Calculated properties

Within r2SCAN ΔSCF on r2SCAN+rVV10 geometries, an N atom (in C8H27HfN4; bonded to H, 2 C and Hf; donating an H bond to O; one of 3 alike) of reacted Hf(NMe2)4 (turned into C8H27HfN4 (with H3 from the slab, on O)) on TiN(111) with a mixed O/OH termination (O:OH = 2:1) filling all sites of the next N layer (at a coverage of 0.62/nm²) (remark: its lab check passed, but had no case like this; an idealized termination; other products may be lower) is found to have an initial-state term of ΔEB(N 1s) relative to the substrate line of 1.89 eV.
Within r2SCAN ΔSCF on r2SCAN+rVV10 geometries, an N atom (in F2N; bonded to 2 F, and to As of the surface) of reacted NF3 (split into F2N (on As) and F (on Ga and In)) on bare In0.5Ga0.5As(110) (coverage 0.69 per nm²) (remark: not checked against measurements; the alloy is an ordered stand-in; other products may be lower) is found to have an initial-state component of the N 1s binding energy shift with respect to N coordinated by 3 F atoms in gaseous NF3 of -3.75 eV.
An N atom (in FN; bonded to F, and to Si and Ge of the surface) of reacted NF3 (split into FN (on Ge and Si), F (on Si) and F (on Ge)) on Si0.5Ge0.5(100)(2×1) surface with one chlorine atom bonded to each end of every dimer (at a coverage of 0.82/nm²) was studied in r2SCAN ΔSCF on r2SCAN+rVV10 geometries (remark: not checked against measurements; one random arrangement of the alloy; other products may be lower), where its initial-state component of the N 1s binding energy shift with respect to N coordinated by 3 F atoms in gaseous NF3 equals -5.31 eV.
Within r2SCAN ΔSCF on r2SCAN+rVV10 geometries, an N atom (bonded to C and Ta) of intact adsorbed Ta(NtBu)(NEt2)3 on bare NiSi(010), in the setting Pnma, whose b is the shortest axis (coverage 0.44 per nm²) (remark: not checked against measurements; the thin slab distorts; the surface is metastable, as it has a lower form) is found to have an initial-state part of the N 1s shift (relative to N bonded to C and Ta in gaseous Ta(NtBu)(NEt2)3, after adding the adsorbate-free surface's work function) of 1.91 eV.